Formula & Space group & System & Theory & Result & experiment \\
\hline
RuVTi2O6 & R3, No. 146 & neutral Ti monovacancy (v_Ti) (site 2 of 2), 40 atoms per supercell & N12 & mean density of states in a window of roughly ±0.4 eV centred on EF 0.462 states/eV per atom; spin polarization ratio near the Fermi energy 63.54 %; net μ_spin per cell 7.998 Bohr magnetons; largest local magnetic moment (spin contribution) 1.823 Bohr magnetons & - \\
Mn4CrSe8 & R-3m & Ge substituting for Mn (site 1 of 2), 1 in 8 & LDA & mean density of states in a window of roughly ±0.4 eV centred on EF 0.457 states/eV per atom; spin polarization ratio near the Fermi energy 37.17 %; net μ_spin per cell 30.68 Bohr magnetons; largest local magnetic moment (spin contribution) 4.432 Bohr magnetons & - \\
Al10CuCoW4 & Pmmm, No. 47 & - & MS-B86bl & mean density of states in a window of roughly ±0.4 eV centred on EF 0.274 states/eV per atom; spin polarization ratio near the Fermi energy -33.79 %; largest local magnetic moment (spin contribution) 1.719 Bohr magnetons & - \\
τ-MnAl & P4/mmm & - & SOGGA & mean density of states in a window of roughly ±0.4 eV centred on EF 0.613 states/eV per atom; spin polarization ratio near the Fermi energy -36.35 %; largest local magnetic moment (spin contribution) 2.422 Bohr magnetons & MnAl (τ, P4/mmm): ordered moment 1.94 μB (for Mn) \\